DFT results

Task: estimate the r²SCAN result for Mg$_2$HfZrRh$_4$ (space group P4/mmm).
Answer: resistivity times mean free path along worst axis 28.7 ×10⁻¹⁶ Ω m²

Q: What does r²SCAN give for Co$_3$B (space group Cmcm)?
A: The resistivity times mean free path along worst axis is 12.1 ×10⁻¹⁶ Ω m² and the spin polarisation of current is 54 %.

Task: estimate the r²SCAN result for Pd$_6$PtZn$_5$ (space group Immm).
Answer: resistivity times mean free path along worst axis 18.3 ×10⁻¹⁶ Ω m²

Q: What does r²SCAN give for Sc4AuSnN (space group Cmcm)?
A: The resistivity times mean free path along worst axis is 43.3 ×10⁻¹⁶ Ω m².

Task: estimate the r²SCAN result for Sr$_2$PdZn$_2$ (space group C2/m).
Answer: resistivity times mean free path along worst axis 26.8 ×10⁻¹⁶ Ω m²

Q: What does r²SCAN give for SrRhSn$_5$ (space group P4/mmm)?
A: The resistivity times mean free path along worst axis is 28.1 ×10⁻¹⁶ Ω m².

Q: What does r²SCAN give for ZnGa5 (space group P4/mmm)?
A: The resistivity times mean free path along worst axis is 7.96 ×10⁻¹⁶ Ω m².

Q: What does r2SCAN+rVV10 give for Ba2Pd6BiSb (space group C2/m)?
A: The resistivity times mean free path along worst axis is 32.4 ×10⁻¹⁶ Ω m².

Task: estimate the r²SCAN result for BaCaAgAu (space group Amm2).
Answer: resistivity times mean free path along worst axis 29.8 ×10⁻¹⁶ Ω m²

Task: estimate the r²SCAN result for Th$_2$ScNi$_2$ (space group P4/mbm).
Answer: resistivity times mean free path along worst axis 19.2 ×10⁻¹⁶ Ω m²

Task: estimate the r²SCAN result for Sc$_2$CoGe$_3$ (space group Cm).
Answer: resistivity times mean free path along worst axis 28.9 ×10⁻¹⁶ Ω m²

Q: What does r²SCAN give for Sc$_5$ZrCo$_6$ (space group Cmmm)?
A: The resistivity times mean free path along worst axis is 17.0 ×10⁻¹⁶ Ω m² and the spin polarisation of current is 44 %.

Q: What does r²SCAN give for TiNbAu6 (space group C2/m)?
A: The resistivity times mean free path along worst axis is 20.7 ×10⁻¹⁶ Ω m².

Q: What does r²SCAN give for CaIr3P2 (space group C2/m)?
A: The resistivity times mean free path along worst axis is 73.8 ×10⁻¹⁶ Ω m².

Q: What does r²SCAN give for Sr$_2$Ni$_5$Zn$_5$ (space group Pmmm)?
A: The resistivity times mean free path along worst axis is 23.7 ×10⁻¹⁶ Ω m².

Task: estimate the r²SCAN result for Nb6VCu (space group I4/mmm).
Answer: resistivity times mean free path along worst axis 24.7 ×10⁻¹⁶ Ω m²